Ca2CuZnO4 [No. 123]
functional: SevenNet-l3i5 (machine-learned potential)
lowest optical phonon at the zone centre (negative if imaginary): -106.9 cm⁻¹

Sc2AsSe [No. 123]
functional: PBEsol
formation energy: -1.59 eV/atom

Mg4La2AlInO2 [No. 139]
functional: MACE-MPA-0 (machine-learned potential)
elastic constant C44: 50.00 GPa
Poisson's ratio (Hill average): 0.196
longitudinal speed of sound in a polycrystal: 5.017 km/s
transverse speed of sound in a polycrystal: 3.084 km/s
elastic Debye temperature: 373.2 K

SrCuPb [No. 109]
functional: PBEsol
volume: 27.0 Å³/atom